DFT results

According to r²SCAN, trigonal yttrium oxide fluoride has an average linear thermal expansion coefficient at 300 K of 11.7 10⁻⁶/K, an average linear thermal expansion coefficient between 300 and 1000 K of 13.0 10⁻⁶/K, an α_L (full QHA, 300 K) of 12.6 10⁻⁶/K, a Grüneisen parameter γ at 300 K of 1.91, a thermal pressure slope α_V·K_T at 300 K of 5.0 MPa/K and a zero-point volume expansion of 0.78 % of volume. At the r2SCAN+rVV10 level, Mg4Se3S (space group R3m, no. 160) (for T = 300 K) shows a lattice thermal conductivity (κ_l) along [100] of 18 W/(m·K), a LTC along the b-axis of 18 W/(m·K) and a lattice thermal conductivity κ_l in the c direction of 12 W/(m·K). At the r2SCAN+rVV10 level, W3MoSe2S6 (space group P3m1, no. 156) shows an upper limit of the phonon spectrum of 468 1/cm, a frequency of the uppermost LO branch as q → 0 of 468 1/cm, a mean phonon frequency of 263 1/cm, a Debye temperature from the mean phonon frequency of 504 K, a largest gap in the phonon spectrum of 0 1/cm and a zero-point energy (ZPE) of 48.8 meV atom⁻¹. At the r²SCAN level, trisilver phosphate (space group Pmn21, no. 31) shows a vibrational frequency with the highest IR intensity of 941 1/cm, an integrated intensity of the strongest infrared absorption band of 1050 km/mol, a sum of infrared (IR) band intensities of 4193 km/mol and a highest longitudinal-optic (LO) polar mode frequency of 1049 1/cm. At the r²SCAN level, YBCO6.5 (space group Pmmm, no. 47) shows an rms displacement of Cu along the a axis at 298 K of 0.069 angstrom, an RMS atomic displacement (Cu, b axis, 298 K) of 0.071 angstrom, a 298 K rms displacement ⟨u_c²⟩^(1/2) of copper atoms of 0.094 angstrom, an rms displacement of O along the a axis at 298 K of 0.084 angstrom, an RMS atomic displacement (O, b axis, 298 K) of 0.097 angstrom and a 298 K rms displacement ⟨u_c²⟩^(1/2) of oxygen atoms of 0.101 angstrom. According to r2SCAN+rVV10, Sn3Se4 (space group C2/m) (remark: has imaginary modes; without LO-TO splitting) has a highest phonon wavenumber at q = 0 (without LO–TO splitting) of 192 1/cm. At the r2SCAN+U and HSE06 level, CoTiV4O12 (space group C2, no. 5) shows a stiffness matrix element C44 of 42.6 GPa, a stiffness matrix element C55 of 33.7 GPa, a stiffness matrix element C66 of 46.4 GPa, a stiffness matrix element C15 of -4.3 GPa, a stiffness matrix element C25 of -21.9 GPa and a stiffness matrix element C35 of -18.2 GPa. At the r2SCAN+U level, BaMn2(P2O7)2 (space group P-1, no. 2) (for T = 600 K) shows a cubic anharmonic force as a percentage of the harmonic force at classical thermal displacements of 18, a percent 4-phonon contribution to τ⁻¹ of heat-carrying phonons of 13 and an off-diagonal contribution to lattice thermal conductivity in percent of 26. According to r²SCAN, MgCdZn2Te4 (space group I-42m, no. 121) has a slope of E_g(T) at 300 K from lattice expansion alone of -0.08 meV/K, an implicit (lattice dilation) part of the zero-point bandgap correction of -16 meV and a band gap shift at 300 K due to zero-point and thermal lattice expansion of -29 meV. According to r2SCAN + spin-orbit coupling, p-type carriers in AgBi(SO4)2 (space group R-3, no. 148) has a Seebeck coefficient S at T = 300 K and doping concentration 1e+18 cm⁻³ of 738 μV K⁻¹, a Seebeck coefficient S at T = 300 K and doping concentration 1e+19 cm⁻³ of 539 μV K⁻¹, a Seebeck coefficient S at T = 300 K and doping concentration 1e+20 cm⁻³ of 342 μV K⁻¹ and a Seebeck coefficient S at T = 300 K and doping concentration 1e+21 cm⁻³ of 153 μV K⁻¹. According to r2SCAN+rVV10, Rb2AgNbS4 (space group Fddd, no. 70) has an rms displacement of Rb along the a axis at 298 K of 0.217 angstrom, an RMS atomic displacement (Rb, b axis, 298 K) of 0.188 angstrom, a 298 K rms displacement ⟨u_c²⟩^(1/2) of rubidium atoms of 0.156 angstrom, an rms displacement of Ag along the a axis at 298 K of 0.105 angstrom, an RMS atomic displacement (Ag, b axis, 298 K) of 0.184 angstrom and a 298 K rms displacement ⟨u_c²⟩^(1/2) of silver atoms of 0.233 angstrom. According to HSE06 + spin-orbit coupling, holes in Ba2CdB6O12 (space group R-3) has a Seebeck coefficient S at T = 600 K and doping concentration 1e+18 cm⁻³ of 776 μV K⁻¹, a Seebeck coefficient S at T = 600 K and doping concentration 1e+19 cm⁻³ of 578 μV K⁻¹, a Seebeck coefficient S at T = 600 K and doping concentration 1e+20 cm⁻³ of 379 μV K⁻¹ and a Seebeck coefficient S at T = 600 K and doping concentration 1e+21 cm⁻³ of 180 μV K⁻¹.